First-principles data

crystal  theory  zero-field splitting D [MHz]  ZFS parameter E [MHz]
negatively charged NV center with a back tin atom in cubic SiC strained by (−2%, +2%, 0%)  PBE spin-spin tensor  1529  136